First-principles data

r²SCAN run on Zr3PbO (Cmcm), (010) surface, ending in 2 Pb over 2 Zr finished: work function = 4.57 eV
r²SCAN run on tetragonal calcium tetraboride (CaB4) (P4/mbm, No. 127), (100) surface, Ca termination above B finished: work function = 3.60 eV
r²SCAN run on orthorhombic La-Pd-Ga compound La4Pd3Ga (011) surface (Pmm2, No. 25), La termination above Pd, Pd, La and La finished: work function = 3.19 eV
r²SCAN run on BaRuRhGe2 (I-4m2), (103) surface, ending in Ru over Ge finished: work function = 3.59 eV
r²SCAN run on cubic V-Rh compound VRh3 (100) surface (Pm-3m, No. 221), VRh termination above 2 Rh finished: work function = 4.90 eV
r²SCAN run on HfCuGa (P63/mmc), (0001) surface, ending in CuGa over Hf finished: work function = 4.74 eV
r²SCAN run on hexagonal Y-Pd-Ga compound YPd2Ga3 (10-11) surface (P6/mmm, No. 191), half a layer of Pd termination above YGa2 finished: work function = 4.00 eV
r²SCAN+rVV10 run on monoclinic Ba12FeSi3S20 (012) surface (Pm, No. 6), Ba termination above Ba and S finished: work function = 4.15 eV
r²SCAN run on monoclinic manganese vanadium oxide (MnV5O12) (C2, No. 5), (100) surface, 2 O termination above MnV finished: work function = 5.19 eV
r²SCAN run on La2PdAu3Ge4 (P4mm), (112) surface, ending in half a plane of Au over Ge finished: work function = 3.92 eV
r²SCAN run on cubic Ti-Au-Ga compound Ti6AuGa (111) surface (Pm-3, No. 200), Au termination above 3 Ti finished: work function = 3.72 eV
r²SCAN run on tetragonal NdRh2B2C (101) surface (I4/mmm, No. 139), half a layer of Nd termination above Rh finished: work function = 2.91 eV
r²SCAN run on hexagonal Y-Rh-In compound YRhIn (11-21) surface (P-62m, No. 189), 2 Rh termination above 2 Y finished: work function = 3.65 eV
r²SCAN run on tetragonal Sc-Zn compound Sc3Zn5 (101) surface (I4/mmm, No. 139), Zn termination above Sc finished: work function = 3.36 eV
r²SCAN run on tetragonal B2AsP (001) surface (P-4m2, No. 115), half a layer of As termination above B finished: work function = 5.19 eV
r²SCAN run on tetragonal manganese zinc nitride (Mn7ZnN2) (P4/mmm, No. 123), (101) surface, MnZn termination above Mn2N finished: work function = 3.89 eV